When intergranular diffusion of O along the Σ5 (001) twist grain boundary of fcc Ir is calculated with DFT-PBEsol (remark: the same calculation in r2SCAN missed its lab check), the segregation energy from its most stable site in bulk Ir (negative if bound) is -1.53 eV.